Simulation summary

In<sub>3</sub>NiLa<sub>4</sub> [Pmm2, #25]
functional: DFT-PBEsol
lowest optical phonon at the zone centre (negative if imaginary): -28.22 cm⁻¹

GaP<sub>2</sub> [Pa-3, #205], on the lattice of SiP2
functional: r2SCAN+D3(BJ)-ATM+SOC
remark: doubtful
density of states within about 0.4 eV of the Fermi level: 0.387 states/eV per atom